HfV2P(100) slab (Cmcm), 5.0 Å slab by r²SCAN => specific surface energy 2.77 J m⁻²
BaSr2Mg3O6 (C2) by PBEsol => bulk modulus K 88 GPa
Cs3KNa2P3H3 (R3) by r²SCAN => E_form -0.43 eV per atom
Sr2Ca (I4/mmm) by r2SCAN+D4 => electronic DOS in a window of about ±0.2 eV centered on the Fermi energy 1.259 states/eV per atom
NbMoSi (P-62m) by r²SCAN => electronic DOS in a window of about ±0.2 eV centered on the Fermi energy 0.371 states/eV per atom
BaRh3Ge2 (P6/mmm), La_Ba defect, sublattice concentration 1/6 by TPSS (remark: doubtful: it includes the strain energy of another functional's geometry) => ΔE_sub -1.09 eV
ScZn2(10-10) slab (P63/mmc), 9.0 Å slab by r²SCAN => electronic DOS in a window of about ±0.2 eV centered on the Fermi energy 0.747 states/eV per atom
Ga2AlAs3 (I-4m2), V_Ga^0 defect, supercell of 30 atoms by r²SCAN (remark: doubtful: the moment doesn't fit the electron count, so bands are partly filled on this k-mesh) => calculated largest eigenvalue gap in the neighborhood of the Fermi level 1.044 eV, calculated gap between the highest occupied and lowest unoccupied levels 0.000 eV
RbPt2S3 (R-3m) by PBEsol => effective mass of electrons 0.47 m_e
TaMo (I4/mmm), (110) surface, 11.2 Å film by r²SCAN => average nearest-neighbor distance 2.697 angstrom, geometric slab thickness excluding atomic radii 9.441 angstrom, shortest interatomic distance 2.556 angstrom
Ga3AlN2P2 (R3m), (11-20) surface, 5.3 Å film by r²SCAN => specific surface energy 0.82 J m⁻²
LiNbO3-type LiTaO3, Zn_Ta defect, sublattice concentration 1/8 by HSE06 => calculated gap between the highest occupied and lowest unoccupied levels 2.170 eV, total spin moment per cell 3 Bohr magnetons, maximum atom-resolved spin moment 0.821 Bohr magnetons
InGaSSe, Si_Ga defect in a sheet, sublattice concentration 1/9 by HSE06 => calculated largest eigenvalue gap in the neighborhood of the Fermi level 1.802 eV, total spin moment per cell 1 Bohr magnetons, maximum atom-resolved spin moment 0.055 Bohr magnetons
Cs2AuMnBr6 (I4/mmm) by HLE16 => maximum atom-resolved spin moment 4.347 Bohr magnetons
Hf6O (R-3) by vdW-DF-cx => electronic DOS in a window of about ±0.4 eV centered on the Fermi energy 0.588 states/eV per atom
KAg2AlF6 (R-3), Ca_K defect, sublattice concentration 1/4 by PBEsol => average distance from the dopant site to its 6 nearest neighbors 2.261 angstrom, ΔV/V (per-atom volumes) -3.059 %
TiNbCo4Al2 (P-4m2), V_Nb^0 defect, vs. pure elements, 32 atoms/cell by MACE-MPA-0 (machine-learned potential) => formation enthalpy 1.50 eV
Co8Sn(100) slab (I4/mmm), 11.3 Å slab by HSE06 (remark: doubtful: it includes the strain energy of another functional's geometry) => specific surface energy 1.84 J m⁻²
Hf2Zr3N5(001) slab (I4/mmm), 11.3 Å slab by r²SCAN => specific surface energy 1.64 J m⁻²
Ca4Pt3 (R-3m), (10-11) surface, 4.1 Å film by HSE06 => electronic DOS in a window of about ±0.2 eV centered on the Fermi energy 0.200 states/eV per atom
NiSe2V2O10 (P-1), Ni_Se^0 defect, supercell of 30 atoms by OFR2 => total spin moment per cell 4 Bohr magnetons, maximum atom-resolved spin moment 1.486 Bohr magnetons
Cd5S3Se2 (Immm), Bi_S defect (site 1 of 2), sublattice concentration 1/9 by r²SCAN => a 3.965 angstrom, length of lattice vector b 5.615 angstrom, unit cell dimension c 19.82 angstrom, average distance from the dopant site to its 6 nearest neighbors 2.963 angstrom, ΔV/V (per-atom volumes) 3.345 %
Co2Ni3Al2(100) slab (C2/m), 3.7 Å slab by PBEsol+SOC => net magnetic moment μ 0.54 μB per atom
monoclinic Cs2CdI4 (P21/m) by LDA => calculated largest eigenvalue gap in the neighborhood of the Fermi level 2.675 eV, calculated gap between the highest occupied and lowest unoccupied levels 2.675 eV
YNi2Zn4(001) slab (P42/mnm), 8.0 Å slab by optPBE-vdW (remark: doubtful: it includes the strain energy of another functional's geometry) => specific surface energy 1.36 J m⁻²
SrNi3Si2 (P63/mmc), B_i^0 defect, supercell of 36 atoms by r²SCAN => electronic DOS in a window of about ±0.4 eV centered on the Fermi energy 0.462 states/eV per atom
Mg7Zn (P3m1), V_Zn^0 defect, 72-atom supercell, Mg-rich conditions by vdW-DF2 (remark: doubtful: it includes the strain energy of another functional's geometry) => formation enthalpy 0.57 eV
MgPt5Ga (P4/mmm), Al_Ga defect, sublattice concentration 1/4 by r²SCAN => electronic DOS in a window of about ±0.4 eV centered on the Fermi energy 0.695 states/eV per atom
CsCuBi2S4 (P21/m) by r²SCAN => calculated largest eigenvalue gap in the neighborhood of the Fermi level 0.595 eV, calculated gap between the highest occupied and lowest unoccupied levels 0.595 eV
CuAgSn2Zn2Mn2Se8 (C2) by OFR2 => calculated energy band gap 0.00 eV
Y4N2Te3(010) slab (C2/m), 6.1 Å slab by HSE06 => CBM depth below vacuum 3.00 eV
Mg4Rh2AuCu (R-3m), Sn substituting for Mg (14-fold site), 1 in 16 by PBEsol => electronic DOS in a window of about ±0.4 eV centered on the Fermi energy 0.401 states/eV per atom